1. monoclinic CsNaMoS₄ (P2₁/m): r²SCAN+rVV10 Cs 5p orbital occupancy per atom 6.0, band center ε_5p − E_VBM of occupied Cs states -7.40 eV, Mo 4d orbital occupancy per atom 4.9, S 3p orbital occupancy per atom 4.6, band center ε_3p − E_VBM of occupied S states -1.81 eV
2. tetragonal Y₄P₃Se (I4/mmm): r2SCAN Y 4d orbital occupancy per atom 2.0, P 3p orbital occupancy per atom 4.0, occupied P 3p band center relative to the Fermi level -3.03 eV, Se 4p orbital occupancy per atom 4.6, occupied Se 4p band center relative to the Fermi level -4.83 eV
3. monoclinic Al₂SiO₅ (Pm): r2SCAN Al 3p orbital occupancy per atom 0.7, band center ε_3p − E_VBM of occupied Al states -4.58 eV, Si 3p orbital occupancy per atom 0.9, band center ε_3p − E_VBM of occupied Si states -5.52 eV, O 2p orbital occupancy per atom 5.2, band center ε_2p − E_VBM of occupied O states -3.62 eV
4. monoclinic La₄RuN (C2/m): r²SCAN+rVV10 La 5d orbital occupancy per atom 1.9, occupied La 5d band center relative to the Fermi level -1.86 eV, La 4f orbital occupancy per atom 0.2, occupied La 4f band center relative to the Fermi level -1.96 eV, Ru 4d orbital occupancy per atom 7.3, occupied Ru 4d band center relative to the Fermi level -2.33 eV
5. K2Tl2MnO6 (C2/m): r2SCAN K 3p orbital occupancy per atom 5.9, band center ε_3p − E_VBM of occupied K states -12.42 eV, Tl 6s orbital occupancy per atom 0.8, band center ε_6s − E_VBM of occupied Tl states -5.17 eV, Tl 6p orbital occupancy per atom 0.7, band center ε_6p − E_VBM of occupied Tl states -2.89 eV
6. hexagonal Co₃Ni₃Ir (P6₃/m): r2SCAN Co 3d orbital occupancy per atom 7.7, occupied Co 3d band center relative to the Fermi level -2.92 eV, Ni 3d orbital occupancy per atom 8.8, occupied Ni 3d band center relative to the Fermi level -2.42 eV, Ir 5d orbital occupancy per atom 8.1, occupied Ir 5d band center relative to the Fermi level -3.66 eV
7. (HBr)2(HI) (Cmc21): r²SCAN+rVV10 H 1s orbital occupancy per atom 0.6, band center ε_1s − E_VBM of occupied H states -4.83 eV, I 5p orbital occupancy per atom 5.1, band center ε_5p − E_VBM of occupied I states -1.26 eV, Br 4p orbital occupancy per atom 5.3, band center ε_4p − E_VBM of occupied Br states -2.14 eV
8. cubic FeSe₂: r2SCAN Fe 3d orbital occupancy per atom 6.9, band center ε_3d − E_VBM of occupied Fe states -0.84 eV, Se 4p orbital occupancy per atom 4.3, band center ε_4p − E_VBM of occupied Se states -3.91 eV
9. orthorhombic BaSrMgAsP (Cmc2₁): r²SCAN+rVV10 P 3p orbital occupancy per atom 5.0, band center ε_3p − E_VBM of occupied P states -1.43 eV
10. cubic RuPd₇ (Fm3̄m): r2SCAN Ru 4d orbital occupancy per atom 6.9, occupied Ru 4d band center relative to the Fermi level -2.88 eV, Pd 4d orbital occupancy per atom 9.3, occupied Pd 4d band center relative to the Fermi level -2.66 eV
11. Ca6CuN (C2/m): r²SCAN+rVV10 Cu 3d orbital occupancy per atom 9.9, occupied Cu 3d band center relative to the Fermi level -3.11 eV, N 2p orbital occupancy per atom 4.9, occupied N 2p band center relative to the Fermi level -2.76 eV
12. monoclinic In₂UTe₃ (C2/m): r²SCAN+rVV10 Te 5s orbital occupancy per atom 1.7, occupied Te 5s band center relative to the Fermi level -11.04 eV, Te 5p orbital occupancy per atom 4.3, occupied Te 5p band center relative to the Fermi level -2.65 eV
13. orthorhombic Sr₂InSn₆ (Immm): r2SCAN In 5s orbital occupancy per atom 1.3, occupied In 5s band center relative to the Fermi level -5.56 eV, In 5p orbital occupancy per atom 1.8, occupied In 5p band center relative to the Fermi level -3.49 eV, Sn 5s orbital occupancy per atom 1.6, occupied Sn 5s band center relative to the Fermi level -7.25 eV
14. tetragonal LuU₄O₄S₅ (I4/mmm): r2SCAN Lu 5d orbital occupancy per atom 1.5, occupied Lu 5d band center relative to the Fermi level -4.17 eV, Lu 4f orbital occupancy per atom 14, occupied Lu 4f band center relative to the Fermi level -5.76 eV, U 6d orbital occupancy per atom 1.5, occupied U 6d band center relative to the Fermi level -5.20 eV
15. rhombohedral BaCo(AsO₄)₂ (R3̄): r²SCAN+U Ba 5p orbital occupancy per atom 6.0, band center ε_5p − E_VBM of occupied Ba states -10.24 eV, Co 3d orbital occupancy per atom 6.9, band center ε_3d − E_VBM of occupied Co states -3.58 eV, As 4s orbital occupancy per atom 0.5, band center ε_4s − E_VBM of occupied As states -8.43 eV
16. hexagonal Dy₃(SeO₃)₄F (P6₃mc): r2SCAN F 2p orbital occupancy per atom 5.6, band center ε_2p − E_VBM of occupied F states -3.84 eV
17. tetragonal HfTiMoRh (P4mm): r2SCAN Hf 5d orbital occupancy per atom 3.0, occupied Hf 5d band center relative to the Fermi level -2.34 eV, Ti 3d orbital occupancy per atom 2.7, occupied Ti 3d band center relative to the Fermi level -1.77 eV, Mo 4d orbital occupancy per atom 5.4, occupied Mo 4d band center relative to the Fermi level -1.70 eV
18. triclinic C₂₀H₁₂Br₅I (P1̄): r²SCAN+rVV10 C 2p orbital occupancy per atom 3.1, H 1s orbital occupancy per atom 0.7, band center ε_1s − E_VBM of occupied H states -5.81 eV, I 5p orbital occupancy per atom 4.9, band center ε_5p − E_VBM of occupied I states -1.37 eV, Br 4p orbital occupancy per atom 5.1
19. Zr4PdC2 (Cmcm): r2SCAN Zr 4d orbital occupancy per atom 2.9, occupied Zr 4d band center relative to the Fermi level -2.30 eV, Pd 4d orbital occupancy per atom 9.1, occupied Pd 4d band center relative to the Fermi level -3.93 eV, C 2p orbital occupancy per atom 3.3, occupied C 2p band center relative to the Fermi level -2.85 eV
20. monoclinic Y₃Pt₄In₇ (C2/m): r2SCAN In 5p orbital occupancy per atom 2.2, occupied In 5p band center relative to the Fermi level -3.36 eV
21. Au5Al2Sn2 (P-1): r2SCAN Au 5d orbital occupancy per atom 9.6, occupied Au 5d band center relative to the Fermi level -5.07 eV, Al 3p orbital occupancy per atom 2.2, occupied Al 3p band center relative to the Fermi level -4.10 eV, Sn 5s orbital occupancy per atom 1.7, occupied Sn 5s band center relative to the Fermi level -7.00 eV
22. hexagonal Ti₄C₃Sb (P6₃/mmc): r2SCAN Sb 5p orbital occupancy per atom 3.5
23. tetragonal ScZrInGa (P4mm): r2SCAN In 5p orbital occupancy per atom 2.3, occupied In 5p band center relative to the Fermi level -2.74 eV, Ga 4s orbital occupancy per atom 1.1, occupied Ga 4s band center relative to the Fermi level -6.62 eV, Ga 4p orbital occupancy per atom 2.3, occupied Ga 4p band center relative to the Fermi level -2.58 eV
24. tetragonal Ni₉Ge₂Si (P4/mmm): r2SCAN Si 3p orbital occupancy per atom 3.0, occupied Si 3p band center relative to the Fermi level -5.12 eV